Ti-Cu-Al compound TiCu2Al (space group P4/mmm)
functional: MACE-MPA-0 (machine-learned potential)
bulk modulus: 134 GPa